With DFT-HSE06, we obtain for interstitial H near the interface of GeO2 on Ge(001) (0.8 Å into the amorphous GeO2 from interface 1, bonded to 1 O at charge +1, bonded to 1 O at charge -1, Fermi level at the VBM of Ge, against H2 molecules) (remark: one site in one model; not checked against measurements) a formation energy of the defect with charge q = +1 of -0.02 eV.

With ωB97M-V//ωB97X-D3(BJ), we obtain for the gas-phase dissociation ZnEt(nBu) → ZnEt + nBu (remark: not checked against measurements) a bond cleavage energy at 0 K of 2.88 eV.